Calculated properties

r2SCAN+rVV10 predicts that the reaction Si-Si + NH3 → Si-NH2 + H-Si of one molecule with one Si-Si bond in silicon-rich hydrogenated amorphous silicon nitride (SiN:H) with 13% H (modelled as Si52N56H16) (at one 2.36 Å bond picked as typical, with the attacked Si bonded to 1 H, 2 N and 1 Si, and the leaving Si to 3 N and 1 Si at angles of 104°, 107° and 116° to the bond, before the molecule comes) (remark: the glass is a bond-switching model) has a net Bader charge of the silicon atom under attack of 2.26 e and a QTAIM charge of the leaving Si atom of 2.27 e.
DD-r2SCAN gives a N$_\text{O}$-V$_\text{O}$ pair in m-hafnium oxide (O sites: CN = 4 to Hf, d$_{avg}$ = 2.20 Å, and CN = 3 to Hf, d$_{avg}$ = 2.08 Å, M = 1 μB (q = +2), 0 μB (q = +1), metastable at q = +2) (remark: one charge is never the lowest (negative U); the host also self-traps holes; such values missed their lab check) a vertical optical emission energy, defect to valence band, charge +1 before capture of 0.13 eV and a vertical absorption energy for exciting a valence band electron to the defect at charge +2 of 2.67 eV.
DFT (PBEsol) predicts that In at the coincidence interface of Mo(110) with Ta-terminated WC-type TaN(0001) (one solute atom per 1.05 nm², matched at 15:14 surface cells, rotated by 0.4°, TaN strained by 1.4% and -0.7%) (remark: not checked against measurements; an idealized interface, with no sites tried inside the TaN) has an impurity segregation energy from substitutional solution in bulk molybdenum, energetically most favourable site (negative if bound) of -0.36 eV.
DD-r2SCAN predicts that an In$_\text{Zn}$-V$_\text{O}$ pair in ZnO (zinc oxide) (net spin moment: 1 μB for charge +2, 0 μB for charge +1) (remark: one charge is never the lowest (negative U); the pair isn't bound at some charges) has a (+2/+1) thermodynamic transition level above the valence band edge of 1.05 eV and a (+2/+1) thermodynamic transition level below the conduction band edge of 2.30 eV.
transition-state theory with Eckart tunneling on PBE0-D3(BJ)//ωB97X-D3(BJ) predicts that Al(C$_2$H$_5$)$_3$ + CF$_3$ → Al(CH$_3$CH)(C$_2$H$_5$)$_2$ + CHF$_3$ (abstraction, gas phase) has a log10 of the bimolecular rate constant in cm³/(molecule·s) at 100 °C (high-pressure limit) of -15.5, a log10 of the bimolecular rate constant in cm³/(molecule·s) at 200 °C (high-pressure limit) of -15.3, a log10 of the bimolecular rate constant in cm³/(molecule·s) at 300 °C (high-pressure limit) of -15.1 and a log10 of the bimolecular rate constant in cm³/(molecule·s) at 400 °C (high-pressure limit) of -14.9.
r2SCAN+rVV10 predicts that the reaction O-H* + O-La(OH)2* → (O)2La(OH)* + H2O (condensation; following O-H* + LaCp3 → O-La(C5H5)2* + CpH and then O-La(C5H5)2* + H2O → O-La(C5H5)(OH)* + CpH and then O-La(C5H5)(OH)* + H2O → O-La(OH)2* + CpH; the grafted La is bonded to one O and two OH of the surface) on hydroxylated α-Al$_2$O$_3$(0001) surface bearing 15.3 bridging OH per nm² (1.37 nm² surface cell) has a TS bond length of the new H-O bond of 1.12 Å, a TS bond length of the new La-O bond of 2.48 Å, a saddle-point distance R(O···H) of the bond broken in the reaction of 1.35 Å, a saddle-point distance R(La···O) of the bond broken in the reaction of 2.53 Å and a lower bound on the imaginary frequency of the transition state of 251 cm^-1.
RPBE//rev-vdW-DF2 gives the reaction Al(CH3CH(CH2)CH3)2Cl* → Al(CH3CH(CH2)CH3)Cl* + CH3CH(CH2)CH3* on Al-terminated NiAl(100) (remark: this method puts whole depositions too far uphill) a reaction energy relative to isolated adsorbed species, without coadsorbate interactions of -0.77 eV.
r2SCAN+rVV10 predicts that Bi_5 cluster adsorbed on Rh(111) (unreacted adsorbed state) (remark: this method missed its lab check; a larger cell may hold a lower, longer shape; the program warned about an electronic state; the slab's magnetism may be an artefact) has a ΔE(upright or heaped − flat-lying) of 3.15 eV.
r2SCAN+rVV10 predicts that the etch step (*Br)(*O)2ZnBr → the surface without it + ZnBr2(g) (ZnBr2 leaving; once the site has reacted with 2 HBr) on clean a-InGaZnO$_4$ surface (at the Zn that starts bonded to O at 1.92, O at 2.03, Br at 2.33 and Br at 2.63 Å, whose 1.92 Å bond breaks, whose 2.03 Å bond breaks, 1.16 nm² cell) (remark: one patch of a glass that a learned potential made; other bonds change too) has a highest occupied energy level of the slab relative to vacuum after the reaction step and removal of any gaseous product of -6.86 eV, a lowest unoccupied energy level of the slab relative to vacuum after the reaction step and removal of any gaseous product of -5.19 eV and a Δμ per cell along the outward normal (final minus initial surface, any gaseous product removed) of -0.02 e Å.
ωB97X-D3(BJ) gives the exchange reaction SiH$_2$I$_2$(g) + AlI$_3$(g) → SiHI$_3$(g) + AlHI$_2$(g) a length of the new aluminum–hydrogen bond in the second reaction product of 1.57 Å, a BO_Mayer(Al–H) of the new bond in product 2 of 0.96 and a net charge on Al in the second product from Hirshfeld population analysis of 0.41 e.
LAK on r2SCAN geometries predicts that an O atom (bonded to 2 In and 1 Ga; 3.46 Å from the defect) at interstitial H (charge -1; as a hydroxyl; nearest metals Ga at 2.4 Å, Ga at 2.4 Å, In at 3.0 Å, In at 3.0 Å and Zn at 3.3 Å) in amorphous mixed oxide of indium, gallium and zinc in the atomic proportions 3:1:1 (remark: such values missed their lab check; a learned potential made the glass; metals trap two of the electrons, and in HSE06 such forms are almost never as stable as charge +1; includes a lasting rearrangement of the glass) has a ¹⁷O C_Q of 2.48 MHz.
rev-vdW-DF2 gives the reaction SiH3CH3* → CH3* + SiH3* on Ni/Si-terminated NiSi(111) precovered with 5.2 CH3 per nm² (1.16 nm² surface supercell) (remark: not checked against measurements) a reaction energy relative to isolated adsorbed species, without coadsorbate interactions of 0.37 eV.
TASK gives a regular C-C bond with added S near the interface of SiO$_2$ on the polar faces of 4H-SiC (model 4) (distance from interface 1 1.1 Å, within 4H-SiC, (0001) Si-face in contact with SiO$_2$) (remark: one site in one model; one charge is only metastable; the same calculation in HSE06 missed its lab check) a defect level (-1/-2) above E$_V$ of 4H-SiC of 3.10 eV.
DFT (PBEsol) predicts that a 2-atom Mo cluster on bare monoclinic WO3(001) (lowest form found, unreacted with the surface) (remark: the same calculation in r2SCAN+rVV10 missed its lab check; may include a change of the surface itself) has an energy per metal atom referenced to the bulk phase of the metal of 1.76 eV and an average binding energy per atom of the supported cluster, free-atom reference (positive = bound) of 5.36 eV.
DFT (r2SCAN) gives a Ga atom (bonded to 6 O; 4.00 Å from the defect) at an O vacancy (charge +2; the missing O was bonded to 1 In and 2 Ga; nearest metals In at 2.2 Å, Ga at 2.4 Å, Ga at 2.8 Å, In at 2.9 Å and In at 3.4 Å) in amorphous In-Ga oxide (In:Ga = 1:1) (remark: such values missed their lab check; a learned potential made the glass; includes a lasting rearrangement of the glass) a ⁷¹Ga quadrupolar coupling constant C_Q of 17.3 MHz and an electric field gradient asymmetry parameter of 0.63.
PBEsol on HSE06 geometries predicts that a F$_\text{O}$-F$_\text{i}$ pair in monoclinic zirconia (P2$_1$/c) (charge -1, spin 1/2, on the O site with 3 Zr at a mean 2.09 Å, about C1 symmetry, nucleus: Zr with 6 O at 2.03 to 2.30 Å and 1 F at 2.34 Å, 3.42 Å from the atom with the most spin) has a spin density integrated over the atom's Voronoi cell of 0.045 electrons.